Computed values

Calculations on a hexagonal lanthanum(III) oxide(0001) slab (6.0 Å thick film) with WC yield an IP of 5.5 eV.
With PBE, we obtain for a freestanding sheet of ordered PtSe1.5S0.5 (remark: doubtful: it includes the strain energy of another functional's geometry) a ΔE_mix vs. isostructural 2D PtS2 and 2D PtSe2 of 6.822 meV per atom.
Calculations on Si5GeC2 (I-42m) with PET-OMAD-S (machine-learned potential) yield an atomic volume of 15 Å³/atom.
With PBE, we obtain for Bi2ZnS4 (I-42d) a mass per unit volume of 5.470 g/cm^3, a ⟨d_NN⟩ of 2.495 Å, an a of 9.449 Å, a lattice constant c of 8.318 Å and an average distance between Zn and its 4 nearest neighbours of 2.387 Å.